Compound, Case, Theory, Nb-N distance (bond that the reaction breaks) [Å], Nb-N Mayer bond order (bond that the reaction breaks), Al-C distance (bond that the reaction breaks) [Å], Al-C Mayer bond order (bond that the reaction breaks), Nb-C distance (bond that the reaction forms) [Å], Nb-C Mayer bond order (bond that the reaction forms)
product complex of the gas-phase ligand exchange Nb(N(CH3)2)5 + Al(CH3)3 → Nb(N(CH3)2)4(CH3) + Al(N(CH3)2)(CH3)2, singlet spin state, ωB97X-D3(BJ), 2.37, 0.42, 3.38, 0.00, 2.23, 1.10